First-principles data

dissociation of adsorbed CH2C into adsorbed CHC and an adsorbed H atom on Si-terminated MnP-type RhSi(011) (axes b < a < c)
functional: harmonic transition-state theory on optB88-vdW//rev-vdW-DF2
remark: the same calculation in rev-vdW-DF2 missed its lab check on barriers
log10 k_fwd (s⁻¹) at 200 °C: 1.5
log10 k_fwd (s⁻¹) at 300 °C: 3.5
log10 k_fwd (s⁻¹) at 400 °C: 5.0
log₁₀(k_−1/s⁻¹), reverse step, per site with θ = 1 for each reacting adsorbate, T = 300 °C: 4.5

Mg on Ga's site with added H near the interface of amorphous Al2O3 on amorphous InGaZnO4, 2.3 Å into the amorphous InGaZnO4 from interface 1
functional: r2SCAN
remark: one site in one model; not checked against measurements
passivation reaction energy referenced to H2 molecules, with the Fermi level at mid-gap of amorphous InGaZnO4 (negative = exothermic): -2.32 eV